Crystal	System	Theory	Remark	Result
neutral Cl atom interacting with a neutral Fe atom in vacuum	lowest electronic state found, relative to the separate atoms	scalar-relativistic ωB97M-V	not checked against measurements	interaction potential at an internuclear distance of 1.1 Å 39.14 eV; interaction potential at an internuclear distance of 1.2 Å 24.29 eV; interaction potential at an internuclear distance of 1.3 Å 14.48 eV; interaction potential at an internuclear distance of 1.4 Å 7.876 eV; interaction potential at an internuclear distance of 1.5 Å 3.448 eV; interaction potential at an internuclear distance of 1.6 Å 0.531 eV
neutral Tc atom interacting with a neutral Os atom in vacuum	lowest electronic state found, relative to the separate atoms	scalar-relativistic r2SCAN	not checked against measurements	interaction potential at an internuclear distance of 0.8 Å 656.5 eV; interaction potential at an internuclear distance of 0.9 Å 385.5 eV; interaction potential at an internuclear distance of 1 Å 228.7 eV
an isolated pair of neutral Ar and La atoms	lowest electronic state found, relative to the separate atoms	scalar-relativistic PBE0	not checked against measurements	interaction potential at an internuclear distance of 1.2 Å 84.76 eV; interaction potential at an internuclear distance of 1.3 Å 59.12 eV; interaction potential at an internuclear distance of 1.4 Å 41.65 eV; interaction potential at an internuclear distance of 1.5 Å 29.57 eV; interaction potential at an internuclear distance of 1.6 Å 20.99 eV; interaction potential at an internuclear distance of 1.8 Å 10.68 eV
neutral Be atom interacting with a neutral Fe atom in vacuum	lowest electronic state found, relative to the separate atoms	scalar-relativistic LDA	not checked against measurements	interaction potential at an internuclear distance of 1.4 Å 0.247 eV; interaction potential at an internuclear distance of 1.5 Å -0.718 eV; interaction potential at an internuclear distance of 1.6 Å -1.281 eV; interaction potential at an internuclear distance of 1.8 Å -1.497 eV; interaction potential at an internuclear distance of 2 Å -1.754 eV
neutral Ru atom interacting with a neutral Pb atom in vacuum	lowest electronic state found, relative to the separate atoms	scalar-relativistic r2SCAN	not checked against measurements; lacks spin-orbit coupling, which matters here	interaction potential at an internuclear distance of 1.1 Å 195.2 eV; interaction potential at an internuclear distance of 1.2 Å 128.1 eV; interaction potential at an internuclear distance of 1.3 Å 84.13 eV; interaction potential at an internuclear distance of 1.4 Å 54.80 eV; interaction potential at an internuclear distance of 1.5 Å 35.37 eV; interaction potential at an internuclear distance of 1.6 Å 22.50 eV
an isolated pair of neutral Ne and V atoms	lowest electronic state found, relative to the separate atoms	scalar-relativistic CCSD(T)	not checked against measurements	interaction potential at an internuclear distance of 0.125 Å 11305.6 eV; interaction potential at an internuclear distance of 0.15 Å 8221.5 eV; interaction potential at an internuclear distance of 0.2 Å 4707.8 eV; interaction potential at an internuclear distance of 0.25 Å 2931.9 eV; interaction potential at an internuclear distance of 0.3 Å 1963.2 eV; interaction potential at an internuclear distance of 0.35 Å 1389.6 eV
neutral Hf atom interacting with a neutral Re atom in vacuum	lowest electronic state found, relative to the separate atoms	scalar-relativistic LDA	not checked against measurements; lacks spin-orbit coupling, which matters here	interaction potential at an internuclear distance of 1.1 Å 150.2 eV; interaction potential at an internuclear distance of 1.2 Å 87.96 eV; interaction potential at an internuclear distance of 1.3 Å 50.17 eV; interaction potential at an internuclear distance of 1.4 Å 27.05 eV; interaction potential at an internuclear distance of 1.5 Å 13.02 eV; interaction potential at an internuclear distance of 1.6 Å 4.701 eV
an isolated pair of neutral Be atoms	lowest electronic state found, relative to the separate atoms	scalar-relativistic PBE0	not checked against measurements	interaction potential at an internuclear distance of 2 Å -0.144 eV; interaction potential at an internuclear distance of 2.2 Å -0.339 eV
neutral Zr atom interacting with a neutral Tc atom in vacuum	lowest electronic state found, relative to the separate atoms	scalar-relativistic MP2	not checked against measurements	interaction potential at an internuclear distance of 1.1 Å 104.5 eV; interaction potential at an internuclear distance of 1.2 Å 59.76 eV; interaction potential at an internuclear distance of 1.3 Å 32.14 eV
neutral Xe atom interacting with a neutral Tl atom in vacuum	lowest electronic state found, relative to the separate atoms	scalar-relativistic PBE0	not checked against measurements; lacks spin-orbit coupling, which matters here	interaction potential at an internuclear distance of 1.2 Å 162.8 eV; interaction potential at an internuclear distance of 1.3 Å 109.5 eV; interaction potential at an internuclear distance of 1.4 Å 75.00 eV; interaction potential at an internuclear distance of 1.5 Å 52.14 eV; interaction potential at an internuclear distance of 1.6 Å 36.67 eV; interaction potential at an internuclear distance of 1.8 Å 18.59 eV
an isolated pair of neutral Kr atoms	lowest electronic state found, relative to the separate atoms	scalar-relativistic ωB97M-V	the same calculation in r2SCAN missed its lab check on noble gases' repulsion below 80 eV	interaction potential at an internuclear distance of 0.3 Å 8300.2 eV; interaction potential at an internuclear distance of 0.35 Å 5622.1 eV; interaction potential at an internuclear distance of 0.4 Å 3900.5 eV; interaction potential at an internuclear distance of 0.45 Å 2797.5 eV; interaction potential at an internuclear distance of 0.5 Å 2082.5 eV; interaction potential at an internuclear distance of 0.6 Å 1149.0 eV
neutral Tc atom interacting with a neutral Hf atom in vacuum	lowest electronic state found, relative to the separate atoms	scalar-relativistic Hartree-Fock	not checked against measurements; lacks spin-orbit coupling, which matters here	interaction potential at an internuclear distance of 1.8 Å 4.721 eV; interaction potential at an internuclear distance of 2 Å 2.200 eV
neutral He atom interacting with a neutral O atom in vacuum	lowest electronic state found, relative to the separate atoms	scalar-relativistic ωB97M-V	not checked against measurements	interaction potential at an internuclear distance of 0.05 Å 3431.4 eV; interaction potential at an internuclear distance of 0.07 Å 2214.7 eV; interaction potential at an internuclear distance of 0.1 Å 1351.2 eV; interaction potential at an internuclear distance of 0.125 Å 970.4 eV; interaction potential at an internuclear distance of 0.15 Å 726.4 eV; interaction potential at an internuclear distance of 0.2 Å 436.1 eV
neutral Na atom interacting with a neutral V atom in vacuum	lowest electronic state found, relative to the separate atoms	scalar-relativistic MP2	not checked against measurements; less sure, as one determinant describes the pair poorly	interaction potential at an internuclear distance of 1.8 Å 2.487 eV; interaction potential at an internuclear distance of 2 Å 1.087 eV; interaction potential at an internuclear distance of 2.2 Å 0.270 eV; interaction potential at an internuclear distance of 2.4 Å -0.178 eV; interaction potential at an internuclear distance of 2.6 Å -0.405 eV
an isolated pair of neutral He and Cs atoms	lowest electronic state found, relative to the separate atoms	scalar-relativistic LDA	not checked against measurements	interaction potential at an internuclear distance of 2.4 Å 0.283 eV; interaction potential at an internuclear distance of 2.6 Å 0.152 eV; interaction potential at an internuclear distance of 2.8 Å 0.091 eV; interaction potential at an internuclear distance of 3 Å 0.060 eV; interaction potential at an internuclear distance of 3.25 Å 0.039 eV; interaction potential at an internuclear distance of 3.5 Å 0.026 eV
an isolated pair of neutral H and Re atoms	lowest electronic state found, relative to the separate atoms	scalar-relativistic Hartree-Fock	not checked against measurements; lacks spin-orbit coupling, which matters here	interaction potential at an internuclear distance of 0.45 Å 180.2 eV; interaction potential at an internuclear distance of 0.5 Å 132.9 eV; interaction potential at an internuclear distance of 0.6 Å 74.89 eV; interaction potential at an internuclear distance of 0.7 Å 43.80 eV; interaction potential at an internuclear distance of 0.8 Å 26.20 eV; interaction potential at an internuclear distance of 0.9 Å 15.71 eV
an isolated pair of neutral Cl and Kr atoms	lowest electronic state found, relative to the separate atoms	scalar-relativistic MP2	not checked against measurements	interaction potential at an internuclear distance of 2.6 Å 0.276 eV; interaction potential at an internuclear distance of 2.8 Å 0.108 eV
neutral Ag atom interacting with a neutral Ba atom in vacuum	lowest electronic state found, relative to the separate atoms	scalar-relativistic ωB97M-V	not checked against measurements	interaction potential at an internuclear distance of 2.4 Å 0.142 eV; interaction potential at an internuclear distance of 2.6 Å -0.622 eV
neutral H atom interacting with a neutral Ag atom in vacuum	lowest electronic state found, relative to the separate atoms	scalar-relativistic CCSD(T)	not checked against measurements	interaction potential at an internuclear distance of 1.2 Å -0.464 eV; interaction potential at an internuclear distance of 1.3 Å -1.499 eV
neutral P atom interacting with a neutral Zn atom in vacuum	lowest electronic state found, relative to the separate atoms	scalar-relativistic r2SCAN	not checked against measurements	interaction potential at an internuclear distance of 0.2 Å 8563.6 eV; interaction potential at an internuclear distance of 0.25 Å 5358.4 eV; interaction potential at an internuclear distance of 0.3 Å 3496.6 eV; interaction potential at an internuclear distance of 0.35 Å 2350.5 eV; interaction potential at an internuclear distance of 0.4 Å 1634.4 eV; interaction potential at an internuclear distance of 0.45 Å 1177.9 eV
neutral Be atom interacting with a neutral As atom in vacuum	lowest electronic state found, relative to the separate atoms	scalar-relativistic MP2	not checked against measurements	interaction potential at an internuclear distance of 0.35 Å 773.9 eV; interaction potential at an internuclear distance of 0.4 Å 566.6 eV; interaction potential at an internuclear distance of 0.45 Å 418.8 eV; interaction potential at an internuclear distance of 0.5 Å 310.1 eV; interaction potential at an internuclear distance of 0.6 Å 174.4 eV; interaction potential at an internuclear distance of 0.7 Å 103.6 eV
neutral Ne atom interacting with a neutral Ti atom in vacuum	lowest electronic state found, relative to the separate atoms	scalar-relativistic MP2	not checked against measurements	interaction potential at an internuclear distance of 1.5 Å 5.593 eV; interaction potential at an internuclear distance of 1.6 Å 3.644 eV; interaction potential at an internuclear distance of 1.8 Å 1.693 eV; interaction potential at an internuclear distance of 2 Å 0.934 eV; interaction potential at an internuclear distance of 2.2 Å 0.597 eV; interaction potential at an internuclear distance of 2.4 Å 0.407 eV
neutral Al atom interacting with a neutral Si atom in vacuum	lowest electronic state found, relative to the separate atoms	scalar-relativistic PBE0	not checked against measurements	interaction potential at an internuclear distance of 0.125 Å 9377.8 eV; interaction potential at an internuclear distance of 0.15 Å 6911.6 eV; interaction potential at an internuclear distance of 0.2 Å 4067.0 eV; interaction potential at an internuclear distance of 0.25 Å 2558.3 eV; interaction potential at an internuclear distance of 0.3 Å 1703.2 eV; interaction potential at an internuclear distance of 0.35 Å 1195.7 eV
neutral C atom interacting with a neutral Hg atom in vacuum	lowest electronic state found, relative to the separate atoms	scalar-relativistic LDA	not checked against measurements	interaction potential at an internuclear distance of 1.8 Å -1.103 eV; interaction potential at an internuclear distance of 2 Å -1.537 eV
neutral Ge atom interacting with a neutral Br atom in vacuum	lowest electronic state found, relative to the separate atoms	scalar-relativistic CCSD(T)	not checked against measurements	interaction potential at an internuclear distance of 1.8 Å 0.161 eV; interaction potential at an internuclear distance of 2 Å -2.475 eV
neutral Se atom interacting with a neutral Te atom in vacuum	lowest electronic state found, relative to the separate atoms	scalar-relativistic Hartree-Fock	not checked against measurements	interaction potential at an internuclear distance of 0.3 Å 10472.0 eV; interaction potential at an internuclear distance of 0.35 Å 7123.0 eV; interaction potential at an internuclear distance of 0.4 Å 5009.9 eV; interaction potential at an internuclear distance of 0.45 Å 3526.3 eV; interaction potential at an internuclear distance of 0.5 Å 2561.1 eV; interaction potential at an internuclear distance of 0.6 Å 1458.7 eV
an isolated pair of neutral Pd and Cs atoms	lowest electronic state found, relative to the separate atoms	scalar-relativistic ωB97M-V	not checked against measurements	interaction potential at an internuclear distance of 0.8 Å 700.7 eV; interaction potential at an internuclear distance of 0.9 Å 445.9 eV; interaction potential at an internuclear distance of 1 Å 280.6 eV; interaction potential at an internuclear distance of 1.1 Å 176.4 eV; interaction potential at an internuclear distance of 1.2 Å 111.3 eV; interaction potential at an internuclear distance of 1.3 Å 70.64 eV
isolated neutral S–S diatomic system	lowest electronic state found, relative to the separate atoms	scalar-relativistic r2SCAN	not checked against measurements	interaction potential at an internuclear distance of 0.45 Å 872.6 eV; interaction potential at an internuclear distance of 0.5 Å 646.5 eV; interaction potential at an internuclear distance of 0.6 Å 380.6 eV; interaction potential at an internuclear distance of 0.7 Å 241.9 eV; interaction potential at an internuclear distance of 0.8 Å 161.7 eV; interaction potential at an internuclear distance of 0.9 Å 108.0 eV
an isolated pair of neutral Ne and Ge atoms	lowest electronic state found, relative to the separate atoms	scalar-relativistic LDA	not checked against measurements	interaction potential at an internuclear distance of 1.6 Å 2.794 eV; interaction potential at an internuclear distance of 1.8 Å 1.088 eV; interaction potential at an internuclear distance of 2 Å 0.355 eV; interaction potential at an internuclear distance of 2.2 Å 0.052 eV; interaction potential at an internuclear distance of 2.4 Å -0.059 eV; interaction potential at an internuclear distance of 2.6 Å -0.086 eV
an isolated pair of neutral Ga and Hf atoms	lowest electronic state found, relative to the separate atoms	scalar-relativistic ωB97M-V	not checked against measurements	interaction potential at an internuclear distance of 0.35 Å 7838.3 eV; interaction potential at an internuclear distance of 0.4 Å 5280.4 eV; interaction potential at an internuclear distance of 0.45 Å 3690.3 eV; interaction potential at an internuclear distance of 0.5 Å 2649.2 eV; interaction potential at an internuclear distance of 0.6 Å 1417.9 eV; interaction potential at an internuclear distance of 0.7 Å 773.3 eV
an isolated pair of neutral I and W atoms	lowest electronic state found, relative to the separate atoms	scalar-relativistic PBE0	not checked against measurements	interaction potential at an internuclear distance of 0.9 Å 483.9 eV; interaction potential at an internuclear distance of 1 Å 310.5 eV; interaction potential at an internuclear distance of 1.1 Å 202.7 eV
neutral K atom interacting with a neutral As atom in vacuum	lowest electronic state found, relative to the separate atoms	scalar-relativistic PBE0	not checked against measurements	interaction potential at an internuclear distance of 1.1 Å 74.41 eV; interaction potential at an internuclear distance of 1.2 Å 49.16 eV; interaction potential at an internuclear distance of 1.3 Å 32.60 eV; interaction potential at an internuclear distance of 1.4 Å 21.80 eV; interaction potential at an internuclear distance of 1.5 Å 14.74 eV; interaction potential at an internuclear distance of 1.6 Å 10.09 eV